Computed values

We ran rev-vdW-DF2 on atomic H adsorbed on Ru(0001) precovered with 2.5 (Cp) per nm² (1.59 nm² cell) and found that its net Bader charge on the adsorbate is -0.28 e, its work function change on adsorption is -0.02 eV and its highest harmonic wavenumber of the adsorbate is 1103 cm-1.